Y2Sc3In2N7 (space group R3m) by r²SCAN → length of lattice vector a 3.313 angstrom, cell parameter along the c axis 55.89 angstrom, density ρ 6.005 g/cc, mean distance to the closest neighbouring atom 2.314 angstrom
Rb2CdF4 (space group I4/mmm), biaxially strained by +0.8% in the (001) plane by r²SCAN → strain energy 0.647 meV atom⁻¹, average in-plane stress (tensile positive) 0.658 GPa
Ag2InGaSe2Te2 (space group C2), +3% biaxial strain in (001), no Poisson relaxation by GGA-PBEsol (remark: without LO-TO splitting) → highest-frequency Γ mode without LO–TO splitting 196 cm^-1
YFe2Ga2C (space group P4/mmm) by HSE → enthalpy of formation 0.03 eV per atom
Ge5SSe2Te2 (space group R3m), +2% biaxial strain in (0001), no Poisson relaxation by r²SCAN (remark: without LO-TO splitting) → highest-frequency Γ mode without LO–TO splitting 232 cm^-1
NdCuP2 (space group I-4m2) by r²SCAN → mean atomic volume 18.5 Å^3/atom
Hf2RuCu (space group Fm-3m), +1.6% [110] uniaxial strain by optB88-vdW → average DOS within approximately ±0.2 eV of the Fermi level 0.758 states/eV per atom, mean Fermi velocity ⟨v_F⟩ 3.716 10⁵ m/s
Ca2SnTe3 (space group Immm) by GGA-PBEsol → Debye temperature from elastic constants 228.1 K